Computed values

Compound & Symmetry & Method & Elastic stiffness C11 [GPa] & Elastic stiffness C12 [GPa] & Elastic stiffness C13 [GPa] & Elastic stiffness C33 [GPa] & Elastic stiffness C44 [GPa] & Elastic stiffness C66 [GPa] \\
\hline
Nb$_{3}$Ru$_{2}$Au & P4/mmm & r2SCAN meta-GGA & 352 & 118 & 179 & 289 & 79.6 & 51.5 \\